{"formula": "Ta3VO10", "sg": "Pm", "case": "-0.75% biaxial strain in the (100) plane", "xc": "PBEsol", "E(ε) − E(0) [meV atom⁻¹]": 2.017, "mean in-plane stress σ_∥ (positive = tensile) [GPa]": -3.252}
{"formula": "MgBi2TiO6", "sg": "R-3", "case": "-3% biaxial strain in the (0001) plane", "xc": "SevenNet-0+D3(BJ) (machine-learned potential)", "E(ε) − E(0) [meV atom⁻¹]": 19.72, "mean in-plane stress σ_∥ (positive = tensile) [GPa]": -8.891}
{"formula": "CuCrS2", "sg": "R-3m", "case": "-2% uniaxial strain along [0001]", "xc": "MACE-MPA-0 (machine-learned potential)", "E(ε) − E(0) [meV atom⁻¹]": 5.140, "stress along the uniaxial loading direction (positive for tension) [GPa]": -4.386}
{"formula": "zinc indium selenide (ZnIn2Se4)", "sg": "#39", "case": "under biaxial strain of -1.2% in the (001) plane", "xc": "PET-MAD-S 1.6 (machine-learned potential)", "E(ε) − E(0) [meV atom⁻¹]": 1.337, "mean in-plane stress σ_∥ (positive = tensile) [GPa]": -0.658}
{"formula": "zinc-blende GaAs", "sg": "F-43m", "case": "+3% biaxial strain in the (001) plane, other dimensions held", "xc": "Tersoff (force field)", "E(ε) − E(0) [meV atom⁻¹]": 20.25, "mean in-plane stress σ_∥ (positive = tensile) [GPa]": 4.475}
{"formula": "Y2NP", "sg": "#166", "case": "uniaxial strain ε = -0.8% along [1-100]", "xc": "PET-OMAD-S (machine-learned potential)", "E(ε) − E(0) [meV atom⁻¹]": 0.577, "stress along the uniaxial loading direction (positive for tension) [GPa]": -1.262}
{"formula": "SnGeO4", "sg": "Cmmm", "case": "+1.5% uniaxial strain along [100]", "xc": "rigid-ion Morse (force field)", "E(ε) − E(0) [meV atom⁻¹]": 2.723, "stress along the uniaxial loading direction (positive for tension) [GPa]": 5.404}
{"formula": "hexagonal gadolinium oxide", "sg": "#164", "case": "under biaxial strain of -0.5% in the (0001) plane", "xc": "rigid-ion Morse (force field)", "E(ε) − E(0) [meV atom⁻¹]": 0.436, "mean in-plane stress σ_∥ (positive = tensile) [GPa]": -0.952}
{"formula": "indium gallium phosphide (InGa3P4)", "sg": "#160", "case": "uniaxial strain ε = +1.2% along [1-100]", "xc": "PET-OMat-S (machine-learned potential)", "E(ε) − E(0) [meV atom⁻¹]": 1.086, "stress along the uniaxial loading direction (positive for tension) [GPa]": 1.294}
{"formula": "gallium aluminum nitride (GaAlN2)", "sg": "#160", "case": "under biaxial strain of +3% in the (11-20) plane", "xc": "LDA", "E(ε) − E(0) [meV atom⁻¹]": 25.82, "mean in-plane stress σ_∥ (positive = tensile) [GPa]": 12.42}
{"formula": "cobalt vanadium oxide (CoVO4)", "sg": "#65", "case": "under biaxial strain of -0.5% in the (010) plane", "xc": "CHGNet 0.3.0 (machine-learned potential)", "E(ε) − E(0) [meV atom⁻¹]": 1.055, "mean in-plane stress σ_∥ (positive = tensile) [GPa]": -0.362}
{"formula": "niobium molybdenum vanadium oxide (NbMoV2O8)", "sg": "#47", "case": "under biaxial strain of -0.8% in the (001) plane", "xc": "SevenNet-l3i5 (machine-learned potential)", "E(ε) − E(0) [meV atom⁻¹]": 1.692, "mean in-plane stress σ_∥ (positive = tensile) [GPa]": -3.221}
{"formula": "indium vanadium carbide (InVC2)", "sg": "#160", "case": "under biaxial strain of +4.5% in the (11-20) plane", "xc": "PET-OMAD-S (machine-learned potential)", "E(ε) − E(0) [meV atom⁻¹]": 36.27, "mean in-plane stress σ_∥ (positive = tensile) [GPa]": 9.312}
{"formula": "Hg2SSe", "sg": "#156", "case": "uniaxial strain ε = +1% along [0001]", "xc": "PBE", "E(ε) − E(0) [meV atom⁻¹]": 0.516, "stress along the uniaxial loading direction (positive for tension) [GPa]": 0.577}
{"formula": "GaIn3PSb2As", "sg": "#25", "case": "uniaxial strain ε = -2% along [001]", "xc": "PBE+D3", "E(ε) − E(0) [meV atom⁻¹]": 1.738, "stress along the uniaxial loading direction (positive for tension) [GPa]": -0.879}
{"formula": "titanium tungsten molybdenum sulfide (TiW2MoS8)", "sg": "#156", "case": "uniaxial strain ε = -1.5% along [11-20]", "xc": "GFN1-xTB (tight binding)", "E(ε) − E(0) [meV atom⁻¹]": 1.965, "stress along the uniaxial loading direction (positive for tension) [GPa]": -2.534}
{"formula": "MoAg intermetallic", "sg": "#65", "case": "under biaxial strain of +1.6% in the (001) plane", "xc": "MACE-MPA-0 (machine-learned potential)", "E(ε) − E(0) [meV atom⁻¹]": 9.233, "mean in-plane stress σ_∥ (positive = tensile) [GPa]": 5.424}
{"formula": "SnCs2GeBr3Cl3", "sg": "#47", "case": "under biaxial strain of -3% in the (001) plane", "xc": "PET-OMAD-S+D3(BJ) (machine-learned potential)", "E(ε) − E(0) [meV atom⁻¹]": 13.62, "mean in-plane stress σ_∥ (positive = tensile) [GPa]": -2.471}
{"formula": "lithium tantalum niobium oxide (Li2TaNbO6)", "sg": "#148", "case": "(0001) in-plane biaxial strain of +2%, no out-of-plane cell relaxation", "xc": "PET-MAD-S 1.6 (machine-learned potential)", "E(ε) − E(0) [meV atom⁻¹]": 7.909, "mean in-plane stress σ_∥ (positive = tensile) [GPa]": 5.755}
{"formula": "strontium scandium niobium oxide (Sr4ScNbO8)", "sg": "#12", "case": "uniaxial strain ε = +1% along [010]", "xc": "PBE", "E(ε) − E(0) [meV atom⁻¹]": 0.885, "stress along the uniaxial loading direction (positive for tension) [GPa]": 1.964}
{"formula": "Mn2FeNi intermetallic", "sg": "#99", "case": "+4.5% strain along the [100] axis, no transverse cell relaxation", "xc": "SevenNet-l3i5 (machine-learned potential)", "E(ε) − E(0) [meV atom⁻¹]": 36.52, "stress along the uniaxial loading direction (positive for tension) [GPa]": 18.78}
{"formula": "molybdenum chromium nitride (Mo5CrN6)", "sg": "#12", "case": "under biaxial strain of -1% in the (001) plane", "xc": "SevenNet-0 (machine-learned potential)", "E(ε) − E(0) [meV atom⁻¹]": 3.438, "mean in-plane stress σ_∥ (positive = tensile) [GPa]": -5.674}
{"formula": "hafnium niobium oxide (Hf3Nb2O10)", "sg": "#139", "case": "(001) in-plane biaxial strain of +2.4%, no out-of-plane cell relaxation", "xc": "PET-MAD-S 1.6 (machine-learned potential)", "E(ε) − E(0) [meV atom⁻¹]": 24.91, "mean in-plane stress σ_∥ (positive = tensile) [GPa]": 15.18}
{"formula": "In2PtBi2 intermetallic", "sg": "#15", "case": "under biaxial strain of +1.2% in the (001) plane", "xc": "PET-OMat-S (machine-learned potential)", "E(ε) − E(0) [meV atom⁻¹]": 1.600, "mean in-plane stress σ_∥ (positive = tensile) [GPa]": 0.810}